α-cristobalite SiO2(101) with 4.9 single silanols per nm², band of the O-H stretch of hydrogen-bonded OH bonded to Si (one mode per cell) at the reacting site before the step O-Hf(OMe)3* + H2S → O-Hf(OMe)2(SH)* + MeOH (earlier: Hf(OMe)4 monomer binds at O-H and loses OMe as MeOH), 1.6 nm² cell / PBEsol (remark: not checked against measurements; rough, from few k-points) / infrared intensity (per cell, summed over both in-plane directions): 1300 km/mol
pristine Si(001)(2×1), band of the antisymmetric stretch of H bonded to Si and Sn (one mode per cell) at the reacting site after the step SnH4(g) → SnH3* + H* (at neighbouring atoms of two dimers in one row (bare Si and bare Ge)), A_cell = 2.4 nm² / PBEsol (remark: not checked against measurements; the product may have lower forms; rough, from few k-points) / infrared intensity (per cell, summed over both in-plane directions): 5700 km/mol